Calculated properties

Formula	Symmetry	Functional	Result
C1 N2 V3	Immm, orthorhombic	PBEsol	average volume per atom 9 A^3/atom
In1 Mg1 Pd1 Sn1	P3m1, trigonal	HSE06	calculated energy band gap 0.0 eV